1. NaMnBi in P4/nmm: r2SCAN+rVV10 shifted to the HSE06 gap index of refraction at 589 nm for light polarized perpendicular to the c-axis 4.21, real part of the refractive index for E ∥ c at 589 nm 3.92
2. CsBiZn2Br8 in R-3: r2SCAN+rVV10 shifted to the HSE06 gap index of refraction at 589 nm for light polarized perpendicular to the c-axis 2.11, real part of the refractive index for E ∥ c at 589 nm 2.12
3. BaCuCl3 in P21/c: r2SCAN+rVV10 shifted to the HSE06 gap refractive index at 589 nm for light polarized at 8° to a 1.84, principal refractive index at 589 nm (axis nearly normal to the ab plane) 1.86, refractive index n along [010] at λ = 589 nm 1.87
4. LiAgIn2Se4 in I-4: r2SCAN+rVV10 shifted to the HSE06 gap index of refraction at 589 nm for light polarized perpendicular to the c-axis 2.82, real part of the refractive index for E ∥ c at 589 nm 2.79
5. CaCuF6 in P-1: r2SCAN shifted to the HSE06 gap refractive index at 589 nm for light polarized at 39° to a 2.08, n at 589 nm along the indicatrix axis 52° from the crystallographic c axis 2.14, index of refraction at 34° to the b-axis for a wavelength of 589 nm 2.31
6. BaSr2CoF8 in P2/m: r2SCAN+U shifted to the HSE06 gap refractive index at 589 nm for light polarized at 35° to a 1.51, refractive index n along [010] at λ = 589 nm 1.52, n at 589 nm along the indicatrix axis 41° from the crystallographic c axis 1.52
7. PbEuF7 in P21: r2SCAN shifted to the HSE06 gap refractive index at 589 nm for light polarized at 15° to a 1.47, refractive index n along [010] at λ = 589 nm 1.48, n at 589 nm along the indicatrix axis 27° from the crystallographic c axis 1.49
8. RbAg2AsO4 in I-42m: r2SCAN shifted to the HSE06 gap index of refraction at 589 nm for light polarized perpendicular to the c-axis 1.94, real part of the refractive index for E ∥ c at 589 nm 1.90
9. NaMn(AsO4)(CO3) in P21: r2SCAN+U shifted to the HSE06 gap refractive index at 589 nm for light polarized at 13° to a 1.80, refractive index n along [010] at λ = 589 nm 1.81, n at 589 nm along the indicatrix axis 14° from the crystallographic c axis 2.05
10. Mg2ZnP2 in P3m1: r2SCAN shifted to the HSE06 gap index of refraction at 589 nm for light polarized perpendicular to the c-axis 3.34, real part of the refractive index for E ∥ c at 589 nm 3.48
11. KTi2Br8 in P-1: r2SCAN+U+rVV10 shifted to the HSE06 gap refractive index at 589 nm for light polarized at 32° to a 1.96, n at 589 nm along the indicatrix axis 30° from the crystallographic c axis 1.97, index of refraction at 42° to the b-axis for a wavelength of 589 nm 1.98
12. Na2UO3(TeO3) in R3: r2SCAN shifted to the HSE06 gap index of refraction at 589 nm for light polarized perpendicular to the c-axis 2.41, real part of the refractive index for E ∥ c at 589 nm 2.36